Computed values

Within DFT (r2SCAN), Sr2Ga3Ge in Fmmm, #69 is found to have a formation energy of -0.65 eV atom⁻¹.
Cd2In2Se5 in R3m, #160 was studied in r2SCAN+U+rVV10, where its magnetic moment equals 0.00 μB per atom.
Within DFT (r2SCAN), the (100) face of GaTiO3F in P4/m, #83 is found to have an E_surf of 0.59 J/m2.
Within DFT (LDA), Ni4GaSi7 in P-43m is found to have a D_calc of 5.42 g cm⁻³, an E_hull (compound itself excluded from the hull) of -9 meV/atom and a total DOS at the Fermi energy of 0.23 per eV per atom.
Within DFT (r2SCAN), the (6-2-45) face of Pd3S8 in R-3, #148 (remark: perhaps lowered by a distortion) is found to have an E_surf of 0.40 J/m2.
Within DFT (r2SCAN), ScRhO3 in Ibca, #73 is found to have a magnetic moment of 0.00 μB per atom.
W2MoZn3Al6 in P21/m, #11 was studied in r2SCAN+rVV10, where its formation energy equals -0.18 eV atom⁻¹.
Al2SnS4 in Fddd, #70 was studied in hybrid DFT (HSE06), where its calculated E_g equals 2.69 eV.